DFT-PBEsol predicts that the band of the scissor of NH2 bonded to Hf and Si (mixed with the scissor of NH2 bonded to Hf; 4 modes per cell) at the reacting site after the step N-HfCl3* + NH3 → N-HfCl2(NH2)* + HCl (earlier: HfCl4 binds at N-H and loses Cl as HCl) on β-Si3N4(0001) covered with NH2 (6.0 nm⁻²) and NH (6.0 nm⁻²) (cell area 1.5 nm²) (remark: not checked against measurements; the product may have lower forms; rough, from few k-points) has an IR band intensity per simulation cell (sum over both field directions parallel to the surface) of 31 km/mol.
rev-vdW-DF2 gives the band of the bend of OH bonded to Si (mixed with the motion of the slab's own bonds; Si-O stretch of OH bonded to Si; 4 modes per cell) at the reacting site before the step O-H* + HfCp(NMe2)3 → O-Hf(C5H5)(NMe2)2* + HNMe2 on SiO2(101) (α-cristobalite, 4.9 single silanols/nm²) (cell area 1.6 nm²) (remark: not checked against measurements) an IR intensity per cell from the dynamic dipole normal to the surface of 30 km/mol.